Computed values

[PBEsol, harmonic] CaZr₃As₄ (#221), element: Zr: one-dimensional root mean square displacement of zirconium atoms at 298 K (PBEsol) = 0.086 Å